DFT results

Formula & Symmetry & Method & Product of λ and the phonons' mean square energy in r2SCAN [meV²] & Logarithmic mean energy of the phonons that couple in r2SCAN [meV] \\
\hline
YCoGa3Ge (yttrium cobalt gallium germanide) & I4mm & r²SCAN & 94 & 13.4 \\